First-principles data

[HSE03] MoPBr (space group P63mc), sheet, 1 layer (remark: doubtful: the step to a band edge, which was taken from another method's bands, may not hold here): calculated minimum direct band gap = 0.707 eV
[r2SCAN] β-Ge3N4 (space group P63/m), (0001) surface, 6.2 Å film: EA = 4.88 eV